r2SCAN with semicore states gives an O atom (bonded to 1 Ga and 2 Zn at 1.79 to 2.05 Å) in InGaZnO<sub>4</sub> (amorphous) (quenched structure 3, no defects) (remark: such values missed their lab check; a learned potential made the glass; the sign means little, as η is near 1) a quadrupole coupling C_Q of ¹⁷O of 4.45 MHz.